Calculated properties

Y2NiSi [Amm2, no. 38], keeping the Y2IrSi lattice by vdW-DF3-opt2 => theoretical energy gap 0.00 eV
CuTiSn [P6_3mc, no. 186] by DFT (PBEsol) => theoretical energy gap 0.00 eV